Calculated properties

Task: estimate the LDA result for TaW2Mo2C5 [P-6m2] (P-6m2 order with 13% unlike pairs).
Answer: DOS within ~0.4 eV of E<sub>F</sub> 0.295 states/eV per atom

Task: estimate the LDA result for NbNiSi (niobium nickel silicide) [No. 216] (remark: doubtful).
Answer: DOS within ~0.4 eV of E<sub>F</sub> 0.861 states/eV per atom

Q: What does PBE give for MgCr<sub>4</sub>O<sub>8</sub> (magnesium chromium oxide) [No. 216] (-0.5% (001) biaxial strain)?
A: The DOS within ~0.4 eV of E<sub>F</sub> is 0.510 states/eV per atom, the electron spin polarization in an energy window around E<sub>F</sub> is 99.92 %, the largest atomic spin magnetic moment is 2.082 Bohr magnetons, the elastic strain energy is 0.366 meV/atom and the half-trace of the in-plane stress tensor (compression negative) is -0.934 GPa.

Q: What does PBEsol give for Ge1 Ni4 Si3 [No. 4]?
A: The DOS within ~0.4 eV of E<sub>F</sub> is 0.289 states/eV per atom.

Task: estimate the r²SCAN result for W2CrS6O3 [Cmmm].
Answer: DOS within ~0.4 eV of E<sub>F</sub> 0.374 states/eV per atom, electron spin polarization in an energy window around E<sub>F</sub> 39.12 % and largest atomic spin magnetic moment 2.811 Bohr magnetons

Task: estimate the PW91 result for the Ir-Co compound Ir<sub>3</sub>Co [No. 65] (+2.25% biaxial strain in (001), no Poisson relaxation).
Answer: DOS within ~0.4 eV of E<sub>F</sub> 1.235 states/eV per atom and largest atomic spin magnetic moment 1.551 Bohr magnetons

Task: estimate the LDA result for PbHgPt$_{10}$Si$_2$ [No. 47] (-1% biaxial strain in the (100) plane).
Answer: DOS within ~0.4 eV of E<sub>F</sub> 0.439 states/eV per atom

Q: What does r2SCAN+rVV10 give for TaMo<sub>3</sub>S<sub>8</sub> (tantalum molybdenum sulfide) [No. 44]?
A: The DOS within ~0.4 eV of E<sub>F</sub> is 0.248 states/eV per atom.

Task: estimate the PBE result for SnIn [Imma] (remark: doubtful: the k-mesh, or the interpolation on it, may be too coarse).
Answer: DOS within ~0.4 eV of E<sub>F</sub> 0.485 states/eV per atom

Task: estimate the LDA result for HfMoN<sub>2</sub> (hafnium molybdenum nitride) [No. 164] (P-3m1 chemical order, 25% hetero-pairs).
Answer: DOS within ~0.4 eV of E<sub>F</sub> 0.393 states/eV per atom

Q: What does WC give for Ru<sub>3</sub>IrO<sub>8</sub> (ruthenium iridium oxide) [No. 65] (-1% (010) biaxial strain)?
A: The DOS within ~0.4 eV of E<sub>F</sub> is 0.544 states/eV per atom.

Q: What does r²SCAN give for HfWV2O8 [Cmmm] (no spin)?
A: The DOS within ~0.4 eV of E<sub>F</sub> is 0.774 states/eV per atom.

Task: estimate the PBE result for CoNi7Si4 [P-3m1] (at 5 GPa).
Answer: DOS within ~0.4 eV of E<sub>F</sub> 0.561 states/eV per atom

Q: What does optB88-vdW give for the Zr-Au-Sn compound Zr<sub>5</sub>AuSn<sub>3</sub> [No. 193]?
A: The DOS within ~0.4 eV of E<sub>F</sub> is 0.785 states/eV per atom.

Q: What does r²SCAN give for La2C3 [I-43d]?
A: The DOS within ~0.4 eV of E<sub>F</sub> is 0.609 states/eV per atom.

Q: What does PBE give for Zr<sub>4</sub>CoNi<sub>3</sub>Si<sub>4</sub> (zirconium cobalt nickel silicide) [No. 6]?
A: The DOS within ~0.4 eV of E<sub>F</sub> is 0.583 states/eV per atom.

Task: estimate the LDA result for Ge5 S4 Se6 [No. 164] (+3.6% (0001) biaxial strain).
Answer: DOS within ~0.4 eV of E<sub>F</sub> 0.299 states/eV per atom, elastic strain energy 19.07 meV/atom and half-trace of the in-plane stress tensor (compression negative) 3.685 GPa

Task: estimate the revPBE result for FeNi<sub>2</sub>O<sub>4</sub> (iron nickel oxide) [No. 227] (-0.75% (001) biaxial strain) (remark: doubtful).
Answer: DOS within ~0.4 eV of E<sub>F</sub> 0.753 states/eV per atom

Task: estimate the PBE result for the K-Co-In compound KCo<sub>2</sub>In<sub>9</sub> [No. 191].
Answer: DOS within ~0.4 eV of E<sub>F</sub> 0.376 states/eV per atom

Q: What does BLYP give for Ti4CP2 [P-62m]?
A: The DOS within ~0.4 eV of E<sub>F</sub> is 0.688 states/eV per atom.

Q: What does PBE give for B5 N6 Sc1 [No. 187] (in the unit cell of AlB<sub>5</sub>N<sub>6</sub>) (remark: doubtful)?
A: The DOS within ~0.4 eV of E<sub>F</sub> is 0.088 states/eV per atom.

Q: What does rSCAN give for Lu1 P1 Sb1 [No. 5] (in the unit cell of LuSbAs)?
A: The DOS within ~0.4 eV of E<sub>F</sub> is 0.258 states/eV per atom.

Q: What does PBE give for SnMo3Te8 [Pmm2]?
A: The DOS within ~0.4 eV of E<sub>F</sub> is 0.444 states/eV per atom.

Q: What does PBEsol give for MnBi (manganese bismuth) [No. 63]?
A: The DOS within ~0.4 eV of E<sub>F</sub> is 0.580 states/eV per atom, the electron spin polarization in an energy window around E<sub>F</sub> is -12.85 % and the largest atomic spin magnetic moment is 3.388 Bohr magnetons.
In experiments on MnBi (NiAs type, P63/mmc), the ordered moment is 3.8 μB (powder, for Mn, 293 K, magnetic form factor extrapolated to zero scattering vector, neutron diffraction).